At the DFT-r2SCAN level, antiperovskite Mg3AsN (space group Pm-3m, No. 221) shows a ρ_calc of 3.62 g/cm^3, a ΔE vs. competing phases of -35 meV/atom and a cohesive energy Ec of 3.45 eV atom⁻¹.
According to DFT-r2SCAN, Ni2PtIn5 (space group R-3m, No. 166) has a ρ_calc of 9.57 g/cm^3, a ΔE vs. competing phases of 22 meV/atom, a cohesive energy Ec of 3.72 eV atom⁻¹ and a density of states at the Fermi level of 0.35 per eV per atom.
At the DFT-r2SCAN level, Sc2TiPt3 (space group Cmmm) shows a ρ_calc of 11.58 g/cm^3, a cohesive energy Ec of 6.11 eV atom⁻¹ and a density of states at the Fermi level of 0.625 per eV per atom.
At the DFT-r2SCAN level, CaZn2N2 (space group P-3m1, No. 164) shows a ρ_calc of 5.39 g/cm^3, a ΔE vs. competing phases of -96 meV/atom and a cohesive energy Ec of 3.47 eV atom⁻¹.
According to r²SCAN+rVV10, Pd5AgP (space group P4/mmm, No. 123) has a ρ_calc of 10.55 g/cm^3, a ΔE vs. competing phases of 2 meV/atom, a cohesive energy Ec of 4.45 eV atom⁻¹ and a density of states at the Fermi level of 0.38 per eV per atom.
In experiments on HgF (I4/mmm), the density is 8.73 g/cm³ (given as specific gravity). According to optB86b-vdW, HgF (dimercury difluoride) (space group I4/mmm, No. 139) has a ρ_calc of 9.69 g/cm^3 and a ΔE vs. competing phases of -105 meV/atom.
At the r²SCAN+rVV10 level, YPtAs (space group P6_3/mmc, No. 194) shows a ρ_calc of 9.96 g/cm^3, a ΔE vs. competing phases of -21 meV/atom, a cohesive energy Ec of 5.89 eV atom⁻¹ and a density of states at the Fermi level of 0.224 per eV per atom.
According to DFT-r2SCAN, vacancy-ordered double perovskite K2PdCl6 (space group Fm-3m) has a ρ_calc of 2.84 g/cm^3, a ΔE vs. competing phases of -112 meV/atom and a cohesive energy Ec of 2.91 eV atom⁻¹.
According to r²SCAN+rVV10, KBaAu4 (space group P6/mmm) has a ρ_calc of 9.87 g/cm^3, a ΔE vs. competing phases of 40 meV/atom, a cohesive energy Ec of 3.56 eV atom⁻¹ and a density of states at the Fermi level of 0.23 per eV per atom.
At the r²SCAN+rVV10 level, Ba2BeP2 (space group Ibam) shows a ρ_calc of 4.34 g/cm^3, a ΔE vs. competing phases of -10 meV/atom and a cohesive energy Ec of 4.17 eV atom⁻¹.
At the r²SCAN+rVV10 level, KNbBr6 (space group Cm) shows a ρ_calc of 3.78 g/cm^3, a ΔE vs. competing phases of 14 meV/atom and a cohesive energy Ec of 3.32 eV atom⁻¹.
According to DFT-r2SCAN, PtCuSb (space group F-43m, No. 216) has a ρ_calc of 11.16 g/cm^3, a ΔE vs. competing phases of 101 meV/atom and a density of states at the Fermi level of 0.44 per eV per atom.
As measured, TaN (Fm-3m) has a density of 15.6 g/cm³ (δ, fcc). At the DFT-r2SCAN level, δ-tantalum(III) nitride shows a ρ_calc of 15.21 g/cm^3 and a density of states at the Fermi level of 0.361 per eV per atom.
According to r²SCAN+rVV10, Sc2SnI2 (space group R-3m, No. 166) has a ρ_calc of 5.02 g/cm^3, a ΔE vs. competing phases of 16 meV/atom, a cohesive energy Ec of 4.07 eV atom⁻¹ and a density of states at the Fermi level of 0.19 per eV per atom.
According to DFT-r2SCAN, Ca3Sc4Al5 (space group P4/mmm, No. 123) has a ρ_calc of 2.56 g/cm^3, a cohesive energy Ec of 3.70 eV atom⁻¹ and a density of states at the Fermi level of 0.443 per eV per atom.
In experiments on KNbO3 (Amm2), the density is 4.59 g/cm³ (298 K). According to DFT-PBEsol, KNbO3 (space group Pnma) has a ρ_calc of 4.66 g/cm^3.